Calculated properties

compound & system & method & remark & barrier ΔE‡ to the back reaction [eV] \\
\hline
bare α-quartz SiO2(0001), closed by siloxane bridges & reaction Ta(NMe2)5 → Ta(NMe2)4* + NMe2* (dissociative adsorption), 1.44 nm² cell & HSE06-D3(BJ)//r2SCAN+rVV10 & r2SCAN+rVV10 missed its lab check on barriers; another bond may react more easily; may be largely strain & 0.17 \\